First-principles data

Zr-CHA (silica framework with 1 Ge); PBE-D4; H2O binding strength 81.8 kJ/mol; CH3CN binding strength 107 kJ/mol; mass per unit volume 1.71 g/cc; restricting pore diameter 3.6 Å